The band of the O-H stretch of weakly hydrogen-bonded OH bonded to Si (one mode per cell) at the reacting site after the step O-H* + O-Ru(EtCp)* → (O)2Ru* + EtCpH (earlier: Ru(EtCp)(dmpd) binds at O-H and loses dmpd as Hdmpd; dmpd = 2,4-dimethylpentadienyl) on amorphous SiO2 with 4.1 OH/nm² (cell area 1.5 nm²) was studied in PBEsol (remark: such values missed their lab check in r2SCAN+rVV10; one small patch, and a learned potential made the glass; the product may have lower forms), where its harmonic wavenumber equals 3629 cm-1.